When tetrakis(dimethylamido)hafnium adsorbed on a full inhibitor layer of bis(dimethylamino)dimethylsilane (bound by SiMe2(NMe2)2 + H* → SiC4H12N* + C2H7N; 0.7 per nm²) on methylated a-SiO2 representing SiOCH, with surface densities of 2.8 nm⁻² for Si-CH3 and 1.4 nm⁻² for OH (surface cell area 1.45 nm²) is calculated with transition-state theory on r2SCAN+rVV10 (remark: not checked against measurements; one patch of a glass that a learned potential made; the slab may have a lower form; with estimated vibrations), the Arrhenius activation energy of molecular desorption at 250 °C is 0.70 eV, the log10(ν_des / s⁻¹) for desorption of the intact molecule at 250 °C is 19.1, the log10(k_des/s⁻¹) for molecular desorption at 150 °C is 10.7 and the log10(k_des/s⁻¹) for molecular desorption at 250 °C is 12.3.